According to RPBE, Hf at the Mo(110)/α-quartz SiO2(0001) coincidence interface with O-terminated SiO2 (Γ = 1/1.19 atoms/nm², 17:6 interface supercell, twisted by 4.7°, SiO2 lattice strained -0.9% and -4.3%) (remark: not checked against measurements; an idealized interface, with no sites tried inside the SiO2; the partner has distorted) has an E_seg at the most favorable segregation site, relative to a substitutional site in bulk Mo (negative if bound) of -1.49 eV.

At the r2SCAN level, interfacial Ni in the Mo(110)/Ta-TaN(0001) coincidence interface (Ta-terminated TaN, WC structure type) (Γ = 1/1.05 atoms/nm², 15:14 interface supercell, twisted by 0.4°, TaN lattice strained 1.4% and -0.7%) (remark: not checked against measurements; an idealized interface, with no sites tried inside the TaN) shows an E_seg at the most favorable segregation site, relative to a substitutional site in bulk Mo (negative if bound) of -0.51 eV.

At the r2SCAN level, Ga at the coincidence boundary between Mo (110) and Ru (0001) (substitution at the most open Mo site, coverage one solute per 1.05 nm², 15:16 surface-cell coincidence, twist 24.7°, Ru strained 3%/0.9%) (remark: not checked against measurements; an idealized interface, with no sites tried inside the Ru) shows a solute binding energy relative to a substitutional site in bulk Mo, negative if bound of -0.38 eV.

At the r2SCAN level, Sc at the Mo(110)/α-Al2O3(0001) coincidence interface with Al-terminated α-Al2O3 (solute occupying the most open Mo site, one per 0.77 nm², surface cells matched 11:4, rotated by 7.1°, Al2O3 strained 2.4% and -3.9%) (remark: not checked against measurements; an idealized interface, with no sites tried inside the Al2O3; the cell's two interfaces act on each other across the thin layer) shows a solute binding energy relative to a substitutional site in bulk Mo, negative if bound of -0.18 eV.

According to r2SCAN, solute Sc at a Σ = 3 (110) twist boundary in BCC Mo (solute coverage of one atom per 0.84 nm²) (remark: this method missed its lab check) has an E_seg at the most favorable segregation site, relative to a substitutional site in bulk Mo (negative if bound) of 0.12 eV.

At the r2SCAN level, In at the coincidence interface of Mo(110) with TiN(001) (substituting on the most open Mo site, one solute atom per 0.84 nm², matched at 12:10 surface cells, rotated by 26.2°, TiN strained by -1.9% and -4.1%) (remark: not checked against measurements; an idealized interface, with no sites tried inside the TiN) shows a solute binding energy relative to a substitutional site in bulk Mo, negative if bound of -0.39 eV.

According to r2SCAN, Ru at the coincidence interface of Mo(110) with Si-terminated 3C-SiC(111) (one solute atom per 0.84 nm², matched at 6:5 surface cells, rotated by 19.5°, SiC strained by 2.3% and 0.2%) (remark: not checked against measurements; an idealized interface, with no sites tried inside the SiC) has an E_seg at the most favorable segregation site, relative to a substitutional site in bulk Mo (negative if bound) of -0.71 eV.

At the PBEsol level, Zn at the Mo(110)/β-Si3N4(0001) coincidence interface (Γ = 1/1.05 atoms/nm², 15:2 interface supercell, twisted by 19.5°, Si3N4 lattice strained 3.6% and 1.5%) (remark: not checked against measurements; an idealized interface, with no sites tried inside the Si3N4) shows an E_seg at the most favorable segregation site, relative to a substitutional site in bulk Mo (negative if bound) of -0.68 eV.

At the r2SCAN level, Ni at the coincidence interface of Mo(110) with bcc Ta(110) (substituting on the most open Mo site, one solute atom per 0.63 nm², matched at 9:8 surface cells, rotated by 19.5°, Ta strained by 1.1% and 1.1%) (remark: not checked against measurements; an idealized interface, with no sites tried inside the Ta; an atom of the conductor has entered the other material) shows a solute binding energy relative to a substitutional site in bulk Mo, negative if bound of -1.29 eV.